Computed values

Task: estimate the DFT (r2SCAN) result for CaNi2P2 [#139].
Answer: plasma energy 4.7 eV, root mean square Fermi speed 0.54 ×10⁶ m/s, states of both spins at Fermi level 0.40 per eV per atom, electron phonon coupling lambda 0.28, transport electron phonon coupling 0.30 and phonon energy below which half of the transport coupling lies 18 meV